{"formula": "4H-carborundum", "case": "sulfur–vacancy defect pair (S_{C}–V_{Si}), 4H polytype, charge +1, spin 3/2, on the hexagonal site of Si and the quasi-cubic site of C, about Cs symmetry, nucleus: Si with 4 C at 1.84 to 1.89 Å, 1.84 Å from the atom with the most spin", "xc": "DD-PBE0 on HSE06 geometries", "remark": "a state with opposed spins is lower; the ground state is unsure", "net spin on the atom (in its Voronoi cell) [electrons]": 0.011}
{"formula": "monoclinic zirconium oxide", "case": "lanthanum–yttrium defect pair (La_{Zr}–Y_{Zr}), charge -1, spin 1/2, about C1 symmetry, nucleus: Y with 7 O at 2.16 to 2.48 Å, part of the defect, 2.17 Å from the atom with the most spin", "xc": "hybrid DFT (HSE06)", "remark": "this charge is never the stable one", "net spin on the atom (in its Voronoi cell) [electrons]": -0.008, "net s spin on the atom (in its PAW sphere) [electrons]": -0.002, "net p spin on the atom (in its PAW sphere) [electrons]": -0.004, "net d spin on the atom (in its PAW sphere) [electrons]": -0.010, "net f spin on the atom (in its PAW sphere) [electrons]": 0.001}
{"formula": "monoclinic hafnium dioxide", "case": "carbon–niobium defect pair (C_{O}–Nb_{Hf}), charge 0, spin 1/2, on the O site with 4 Hf at a mean 2.20 Å, about C1 symmetry, nucleus: Hf with 6 O at 2.03 to 2.25 Å and 1 C at 2.37 Å, 2.37 Å from the atom with the most spin", "xc": "DD-PBE0 on HSE06 geometries", "remark": "this charge is never the stable one", "net spin on the atom (in its Voronoi cell) [electrons]": 0.067}
{"formula": "alpha-Al2O3", "sg": "R-3c", "case": "Ge on Al's site next to Si on Al's site, charge +1, spin 1/2, about C1 symmetry, nucleus: O with 3 Al at 1.85 to 2.00 Å and 1 Ge at 1.87 Å, 1.87 Å from the atom with the most spin", "xc": "r2SCAN on HSE06 geometries", "remark": "this charge is never the stable one", "net spin on the atom (in its Voronoi cell) [electrons]": 0.082}